First-principles data

formula	space group	case	functional	remark	surface formation energy [J m⁻²]	experiment
half-Heusler MgCuSb(1 1 0) slab	-	-	r2SCAN	-	0.83	-
Y4O4S3(0 1 3) slab	Amm2	-	r2SCAN	-	0.95	-
NdGaTe2(0 1 2) slab	P21/m	-	r²SCAN+rVV10	-	0.62	-
BiIrSe(1 0 0) slab	P213	-	r2SCAN	-	0.97	-
SrAg2Se2(10-12) slab	P-3m1	-	r2SCAN	-	0.39	-
C14 MgIr2(11-22) slab	-	-	r2SCAN	-	2.04	-
LuRuB2(1 0 0) slab	Pnma	-	PBEsol	-	2.80	-
hexagonal WC	P-6m2	(21-30) surface	r2SCAN	-	4.13	WC (P-6m2): mean surface energy = 2.8 J/m²
ZnMoN2(10-12) slab	P63mc	-	r²SCAN+rVV10	-	2.52	-
La2MgNi2	P4/mbm	(210) surface, no spin	r2SCAN	-	0.98	-
SrMgSi	Pnma	(101) surface	r2SCAN	-	0.72	-
La2Ni3Ir(02-21) slab	R-3m	nonmagnetic calculation	r2SCAN	-	1.22	-
Cu2GeSeS2(1 0 1) slab	Imm2	-	r²SCAN+rVV10	-	0.55	-
LaNiGa(1 1 -1) slab	P21/c	nonmagnetic calculation	r2SCAN	-	1.19	-
TbAg4Cd(1 1 1) slab	F-43m	-	r2SCAN	-	1.07	-
PtCd7Sb16	I222	(231) surface	r²SCAN+rVV10	-	0.43	-
Bi8NiAl7(BO3)16	C2	(100) surface	r2SCAN	perhaps lowered by a distortion	0.94	-
YPd3Ga2(10-14) slab	P63/mmc	-	r2SCAN	-	1.30	-
HfZr3O(11-23) slab	R-3	-	r2SCAN	-	2.05	-
Hf2NbAl	Cmcm	(041) surface	r2SCAN	-	2.13	-
CaPdZn	Pnma	(101) surface	r2SCAN	-	0.82	-
CsInF3(1 1 1) slab	Fm-3m	-	r2SCAN	perhaps lowered by a distortion	0.38	-
Cu4SnP10	R3m	(10-17) surface	r²SCAN+rVV10	may be polar	1.04	-
Ag2MgGeS4(0 0 1) slab	I-4	-	r²SCAN+rVV10	-	0.70	-